Simulation summary

When C3H4N4 (P-1) is calculated with r2SCAN+rVV10 shifted to the HSE06 gap, the onset of direct absorption at 1 per μm is 3.62 eV, the calculated onset above band gap is 0.09 eV, the onset of direct absorption at 10 per μm is 3.90 eV, the direct absorption at 589 nm is 0.00 per μm and the efficiency of an ideal solar cell 0.5 μm thick by direct absorption is 0.8 %.
We ran r2SCAN shifted to the HSE06 gap on W₂AcNaO₈ (I4̄, tetragonal) and found that its onset of direct absorption at 1 per μm is 6.02 eV, its calculated onset above band gap is 0.08 eV, its onset of direct absorption at 10 per μm is 6.28 eV, its direct absorption at 589 nm is 0.00 per μm and its efficiency of an ideal solar cell 0.5 μm thick by direct absorption is 0.0 %.
When NpZn₂TlBr₈ (R3̄, rhombohedral) is calculated with r2SCAN+rVV10 shifted to the HSE06 gap, the onset of direct absorption at 1 per μm is 4.06 eV, the calculated onset above band gap is 0.26 eV, the onset of direct absorption at 10 per μm is 4.79 eV, the direct absorption at 589 nm is 0.00 per μm and the efficiency of an ideal solar cell 0.5 μm thick by direct absorption is 0.0 %.
When Cs6OS2 (P21/c) is calculated with r2SCAN+rVV10 shifted to the HSE06 gap, the onset of direct absorption at 1 per μm is 3.41 eV, the calculated onset above band gap is 0.48 eV, the onset of direct absorption at 10 per μm is 3.62 eV, the direct absorption at 589 nm is 0.00 per μm and the efficiency of an ideal solar cell 0.5 μm thick by direct absorption is 2.4 %.
When C16H30Si2 (P-1) is calculated with r2SCAN+rVV10 shifted to the HSE06 gap, the onset of direct absorption at 1 per μm is 4.94 eV, the calculated onset above band gap is 0.09 eV, the onset of direct absorption at 10 per μm is 4.99 eV, the direct absorption at 589 nm is 0.00 per μm and the efficiency of an ideal solar cell 0.5 μm thick by direct absorption is 0.0 %.
We ran r2SCAN shifted to the HSE06 gap + SOC on U₂LaCs₃O₉ (P3̄m1, trigonal) and found that its onset of direct absorption at 1 per μm is 3.59 eV, its calculated onset above band gap is 0.52 eV, its onset of direct absorption at 10 per μm is 4.38 eV, its direct absorption at 589 nm is 0.00 per μm and its efficiency of an ideal solar cell 0.5 μm thick by direct absorption is 1.1 %.
When C₆H₃ONCl₄ (P1̄, triclinic) is calculated with r2SCAN+rVV10 shifted to the HSE06 gap, the onset of direct absorption at 1 per μm is 3.35 eV, the calculated onset above band gap is 0.20 eV, the onset of direct absorption at 10 per μm is 3.36 eV, the direct absorption at 589 nm is 0.00 per μm and the efficiency of an ideal solar cell 0.5 μm thick by direct absorption is 1.8 %.
We ran r2SCAN+rVV10 shifted to the HSE06 gap on C₁₁H₆ClMnO₄S (P1̄, triclinic) and found that its onset of direct absorption at 1 per μm is 3.84 eV, its calculated onset above band gap is 0.10 eV, its onset of direct absorption at 10 per μm is 4.29 eV, its direct absorption at 589 nm is 0.00 per μm and its efficiency of an ideal solar cell 0.5 μm thick by direct absorption is 0.2 %.
When Na2Sr3PbO6 (C2/m) is calculated with r2SCAN shifted to the HSE06 gap, the onset of direct absorption at 1 per μm is 3.03 eV, the calculated onset above band gap is 0.15 eV, the onset of direct absorption at 10 per μm is 3.46 eV, the direct absorption at 589 nm is 0.00 per μm and the efficiency of an ideal solar cell 0.5 μm thick by direct absorption is 4.0 %.
When SrBaH₂F₆ (C2/c, monoclinic) is calculated with r2SCAN shifted to the HSE06 gap, the onset of direct absorption at 1 per μm is 9.24 eV, the calculated onset above band gap is 0.10 eV, the onset of direct absorption at 10 per μm is 10.28 eV, the direct absorption at 589 nm is 0.00 per μm and the efficiency of an ideal solar cell 0.5 μm thick by direct absorption is 0.0 %.
When BeCdBr₄ (P4̄2c, tetragonal) is calculated with r2SCAN+rVV10 shifted to the HSE06 gap, the onset of direct absorption at 1 per μm is 4.45 eV, the calculated onset above band gap is 0.10 eV, the onset of direct absorption at 10 per μm is 5.10 eV, the direct absorption at 589 nm is 0.00 per μm and the efficiency of an ideal solar cell 0.5 μm thick by direct absorption is 0.0 %.
We ran r2SCAN shifted to the HSE06 gap on Rh₃InNa₄O₈ (R3̄m, rhombohedral) and found that its onset of direct absorption at 1 per μm is 3.44 eV, its calculated onset above band gap is 0.26 eV, its onset of direct absorption at 10 per μm is 3.67 eV, its direct absorption at 589 nm is 0.00 per μm and its efficiency of an ideal solar cell 0.5 μm thick by direct absorption is 1.5 %.
When CoAsO₂Cl (P2₁/m, monoclinic) is calculated with r2SCAN+U shifted to the HSE06 gap, the onset of direct absorption at 1 per μm is 4.10 eV, the calculated onset above band gap is 0.34 eV, the onset of direct absorption at 10 per μm is 5.06 eV, the direct absorption at 589 nm is 0.00 per μm and the efficiency of an ideal solar cell 0.5 μm thick by direct absorption is 0.1 %.
When C₆H₉ClN₂O₆P₂ (P1̄, triclinic) is calculated with r2SCAN+rVV10 shifted to the HSE06 gap, the onset of direct absorption at 1 per μm is 3.47 eV, the calculated onset above band gap is 0.11 eV, the onset of direct absorption at 10 per μm is 3.61 eV, the direct absorption at 589 nm is 0.00 per μm and the efficiency of an ideal solar cell 0.5 μm thick by direct absorption is 1.4 %.
We ran r2SCAN shifted to the HSE06 gap on Mo₂Cs₃O₇Br (P6₃/mmc, hexagonal) and found that its onset of direct absorption at 1 per μm is 4.26 eV, its calculated onset above band gap is 0.08 eV, its onset of direct absorption at 10 per μm is 5.44 eV, its direct absorption at 589 nm is 0.00 per μm and its efficiency of an ideal solar cell 0.5 μm thick by direct absorption is 0.0 %.
We ran r2SCAN+U+rVV10 shifted to the HSE06 gap on RbCrCl3 (C2/c) and found that its onset of direct absorption at 1 per μm is 3.32 eV, its calculated onset above band gap is 0.09 eV, its onset of direct absorption at 10 per μm is 5.96 eV, its direct absorption at 589 nm is 0.00 per μm and its efficiency of an ideal solar cell 0.5 μm thick by direct absorption is 1.1 %.
When hexagonal KSF is calculated with r2SCAN shifted to the HSE06 gap, the onset of direct absorption at 1 per μm is 10.59 eV, the calculated onset above band gap is 0.62 eV, the onset of direct absorption at 10 per μm is 11.04 eV, the direct absorption at 589 nm is 0.00 per μm and the efficiency of an ideal solar cell 0.5 μm thick by direct absorption is 0.0 %.
When FeTeO₃F (P2₁/c, monoclinic) is calculated with r2SCAN+U shifted to the HSE06 gap, the onset of direct absorption at 1 per μm is 3.71 eV, the calculated onset above band gap is 0.08 eV, the onset of direct absorption at 10 per μm is 3.80 eV, the direct absorption at 589 nm is 0.00 per μm and the efficiency of an ideal solar cell 0.5 μm thick by direct absorption is 0.5 %.
When SrZnOS (strontium zinc oxysulfide) (Pbca, orthorhombic) is calculated with r2SCAN shifted to the HSE06 gap, the onset of direct absorption at 1 per μm is 3.83 eV, the calculated onset above band gap is 0.06 eV, the onset of direct absorption at 10 per μm is 4.76 eV, the direct absorption at 589 nm is 0.00 per μm and the efficiency of an ideal solar cell 0.5 μm thick by direct absorption is 0.2 %.
We ran r2SCAN+rVV10 shifted to the HSE06 gap on C₁₈H₃₀N₄O₈S₂ (P1̄, triclinic) and found that its onset of direct absorption at 1 per μm is 4.33 eV, its calculated onset above band gap is 0.09 eV, its onset of direct absorption at 10 per μm is 4.53 eV, its direct absorption at 589 nm is 0.00 per μm and its efficiency of an ideal solar cell 0.5 μm thick by direct absorption is 0.0 %.
When NaRaBO3 (C2/m) is calculated with r2SCAN shifted to the HSE06 gap, the onset of direct absorption at 1 per μm is 5.75 eV, the calculated onset above band gap is 0.52 eV, the onset of direct absorption at 10 per μm is 7.54 eV, the direct absorption at 589 nm is 0.00 per μm and the efficiency of an ideal solar cell 0.5 μm thick by direct absorption is 0.0 %.
When olivine FeMnSiO₄ is calculated with r2SCAN+U shifted to the HSE06 gap, the onset of direct absorption at 1 per μm is 3.85 eV, the calculated onset above band gap is 0.56 eV, the onset of direct absorption at 10 per μm is 5.95 eV, the direct absorption at 589 nm is 0.00 per μm and the efficiency of an ideal solar cell 0.5 μm thick by direct absorption is 0.3 %.
We ran r2SCAN+rVV10 shifted to the HSE06 gap on C₁₅H₁₄CoN₂O₄ (P1̄, triclinic) and found that its onset of direct absorption at 1 per μm is 3.07 eV, its calculated onset above band gap is 0.01 eV, its onset of direct absorption at 10 per μm is 3.19 eV, its direct absorption at 589 nm is 0.00 per μm and its efficiency of an ideal solar cell 0.5 μm thick by direct absorption is 3.3 %.
We ran r2SCAN+U shifted to the HSE06 gap on NiHgNa₂F₇ (Imma, orthorhombic) and found that its onset of direct absorption at 1 per μm is 3.48 eV, its calculated onset above band gap is 0.19 eV, its onset of direct absorption at 10 per μm is 5.31 eV, its direct absorption at 589 nm is 0.00 per μm and its efficiency of an ideal solar cell 0.5 μm thick by direct absorption is 1.3 %.